Calculated properties

crystal	symmetry	system	theory	remark	result
AgF₂	Pbcn	-	r2SCAN+rVV10	-	net magnetic moment 0.00 μB/atom
defect chalcopyrite ZnGa2Se4	I-4	-	HSE06 with spin-orbit coupling where it matters, averaged at 300 K, over all directions	-	mean hole mass in HSE06 0.80 mₑ
Nb₆PdGa	Pm3̄	-	r²SCAN	-	volume 17.3 Å³/atom
SnGeTe₃	P3̄1m	-	r²SCAN	-	computed band gap 0.00 eV
Ag16Hg8CrSn7Se8S24	Cm	-	r2SCAN+rVV10	-	volume 24.7 Å³/atom
(1 0 1̄)-oriented TiMo₃As₄ surface	Pm	-	r²SCAN	on the first side of (10−1), with the saddle 0.64 eV below the gas	barrier to splitting gaseous H2O in r2SCAN 0.00 eV
Ti₆B	P3̄1c	spin-restricted	r²SCAN	-	formation energy -0.04 eV/atom
Fe₃Pt₄	I4/mmm	-	r²SCAN	-	shear modulus 69 GPa; Young's modulus 188 GPa